PET-OMat-S (machine-learned potential) predicts that In2Al4PAs5 [P3m1] has an elastic constant C44 of 9.04 GPa.
MACE-MPA-0 (machine-learned potential) predicts that PbCaNb2O6 [P4/mmm] has an elastic constant C44 of 28.49 GPa, a Poisson's ratio (Hill average) of 0.365, a longitudinal speed of sound in a polycrystal of 6.056 km/s, a transverse speed of sound in a polycrystal of 2.789 km/s and an elastic Debye temperature of 393.1 K.